r²SCAN run on trigonal PtAg2 intermetallic in P-3m1, trigonal finished: calculated energy gap = 0.0 eV
r²SCAN run on tetragonal Ba3PbTb8Pd4O20 in I4, tetragonal, no spin (remark: 4f levels left out) finished: calculated energy gap = 2.5 eV
r²SCAN run on orthorhombic PrPt intermetallic in Cmcm, orthorhombic (remark: 4f levels left out) finished: calculated energy gap = 0.0 eV
GW (G₀W₀@r2SCAN) run on hexagonal InAlO3 (indium aluminum oxide) in P6_3/mmc, hexagonal, start: r²SCAN finished: calculated energy gap = 4.8 eV
r²SCAN run on NaLaGe in Pnma finished: calculated energy gap = 0.0 eV
r²SCAN run on ScRhSi in Pnma finished: calculated energy gap = 0.0 eV
HSE run on orthorhombic TlOBr in Pmmn, orthorhombic finished: calculated energy gap = 1.6 eV
HSE run on monoclinic ordered Ge0.75Si0.25O2 in C2/m, monoclinic finished: calculated energy gap = 4.4 eV